Simulation summary

| Formula | Space group | System | Method | Remark | Theoretical occupied-unoccupied gap [eV] |
|---|---|---|---|---|---|
| Ta₃VO₁₀ | Pm | N_O (site 6 of 10), 5% N-doped | WC | - | 0.000 |
| GaAl₂B₂As₅ | Imm2 | neutral V_As (next to 2 B and 2 Ga), 50-atom host supercell | GGA-PBEsol | doubtful: the moment doesn't fit the electron count, so bands are partly filled on this k-mesh | 0.000 |
| ordered GaTe₀.₅Se₀.₅ | P6̄m2 | I_Te, 25% I-doped | PBE+D3(BJ) | - | 0.000 |
| InGa5As6 | Pm | C substituting for As (site 2 of 6), 1 in 24 | rev-vdW-DF2 | - | 0.000 |
| TlGaSSe | P3m1 | neutral V_Se (next to 3 Tl), 32-atom host supercell | LDA | - | 0.130 |
| zinc-blende GaAs | F-43m | neutral Ga-on-As antisite, 32-atom cell | GGA-PBEsol | doubtful: the moment doesn't fit the electron count, so bands are partly filled on this k-mesh | 0.000 |
| WTe₂ | - | Bi_W in a sheet, -0.75% in-plane biaxial strain, 14.3% Bi doping | HSE | doubtful: the step to a band edge, which was taken from another method's bands, may not hold here | 0.000 |
| Zr₃S₂Se₄ | P3̄m1 | - | PBE+D3(BJ) | - | 0.149 |
| InGaPAs | R3m | under +1.5% of biaxial strain in the (0001) plane (on the ordered crystal's own axes) | LDA | - | 0.000 |
| InN | - | C_N, 25% C-doped | HSEsol | - | 0.000 |
| MnCr₂S₄ | I4₁/amd | Bi_Mn, substituted fraction x = 1/4 | LDA | doubtful: the moment doesn't fit the electron count, so bands are partly filled on this k-mesh | 0.000 |
| ordered InP₀.₅Sb₀.₅ | P3m1 | neutral V_Sb (site 2 of 2), 32-atom host supercell | GGA-PBE | - | 0.000 |